Simulation summary

r2SCAN meta-GGA predicts that Ti at the Σ5 (210)[001] symmetric tilt grain boundary in fcc Rh (substituting on the most open Rh site, one solute atom per 0.81 nm²) (remark: this method missed its lab check) has an E_seg vs. substitutional solute in bulk Rh (E_seg < 0: segregation favored) of 0.22 eV.